Calculated properties

We ran r2SCAN+rVV10 on rock-salt HfN (space group Fm-3m) and found that its calculated band gap E_g is 0.00 eV. When it is measured, the band gap is 0 eV (a metal, no gap).
When cubic LaTi3B (space group Pm-3m) (fixed Sc3LaB cell) is calculated with DFT-r2SCAN, the calculated band gap E_g is 0.00 eV.
When rhombohedral Li8PbO6 (octalithium plumbate) (space group R-3) (at p = 2.5 GPa) is calculated with HSE06@PBE, the calculated band gap E_g is 4.24 eV.
We ran HSE06@PBE on cubic CsO4Cl (uniaxial strain ε = +1% along [110]) and found that its calculated band gap E_g is 7.20 eV.